Computed values

1. Hf₃Se₅Te, nanosheet: PBE calculated band gap 0.23 eV
2. calcium sulphite (Pnma, #62): PBE energy of formation -2.13 eV per atom [experiment: CaSO3 (phase not stated): formation enthalpy = -1156 kJ/mol (298 K)]
3. InGa3Se2S2 (P3m1), Ge substituting for Ga (next to 1 In and 3 Se), 8.33% Ge: PBE+D3(BJ) lattice constant a 3.766 Å, lattice constant c 15.90 Å, mean distance from the doped site to its 4 nearest neighbours 2.588 Å, change in volume per atom 0.563 %
4. W₃MoS₄Se₄ (Pm, #6): r2SCAN+D3(BJ) lattice constant a 5.599 Å, lattice constant b 3.232 Å, lattice constant c 12.75 Å, density 7.857 g/cm³, mean distance to the nearest neighbour 2.446 Å, β of the conventional cell 90.00 °
5. SnGeSi₄N₈ (R3m, #160), neutral missing N atom (VN) (next to 1 Ge and 3 Si), 28-atom cell, from the pure elements: WC (remark: doubtful: it includes the strain energy of another functional's geometry) defect formation energy 3.70 eV
6. InGaAl2O6 (Cm), neutral Al vacancy (6-fold site), 30-atom cell, from the pure elements: vdW-DF2 (remark: doubtful: it includes the strain energy of another functional's geometry) defect formation energy 11.80 eV
7. CoNiSi₄ (I4₁/amd, #141), (110) surface, 5.7 Å film: PBEsol surface energy 1.86 J/m²
8. 4H-Au (P63/mmc), (0001) surface, 7.2 Å film: PBE density of states within about 0.2 eV of the Fermi level 0.305 states/eV per atom
9. α-quartz silicon(IV) oxide, (0001) surface, 7.3 Å film: HSE06@PBE ionization potential 9.87 eV [experiment: SiO2 (amorphous): ionisation energy = 9.4 eV]
10. Hf₂CN (R-3m, #166), Sn-for-Hf substitution (SnHf), 12.5% Sn: PBEsol density of states within about 0.4 eV of the Fermi level 0.278 states/eV per atom
11. BaPtP (P2₁3, #198), As-for-P substitution (AsP), 1 in 16: r2SCAN density of states within about 0.4 eV of the Fermi level 0.379 states/eV per atom
12. cadmium(II) telluride, thin film exposing the (10-10) face, about 12 Å thick: HSE06@PBE ionization potential 5.67 eV
13. BaZnOS (Cmcm), (100) surface, 7.8 Å film: revTPSS ionization potential 4.52 eV
14. VO2(B) (C2/m), (100) surface, 17.2 Å film: PBE mean distance to the nearest neighbour 1.806 Å, distance between the film's outermost nuclei 15.64 Å, shortest distance between two atoms 1.661 Å
15. trisodium arsenide (P6₃/mmc, #194), neutral Na-on-As antisite defect (NaAs), 24-atom cell: optB88-vdW (remark: doubtful) net spin moment of the cell 0.221 μB, largest spin moment on one atom 0.035 μB
16. ilmenite-type zinc tin trioxide (R-3, #148), Ge-for-Sn substitution (GeSn), 1 in 8: PBEsol lattice constant a 5.278 Å, lattice constant c 14.02 Å, mean distance from the doped site to its 6 nearest neighbours 1.936 Å, change in volume per atom -1.542 %